Computed values

| formula | space group | method | ΔE$_f$ [eV atom⁻¹] |
|---|---|---|---|
| tetragonal Sc$_2$MnFeAu$_8$ | I4/mmm | r2SCAN+rVV10 | -0.5 |
| monoclinic TaW$_2$Ru | C2/m | MS0 | 0.0 |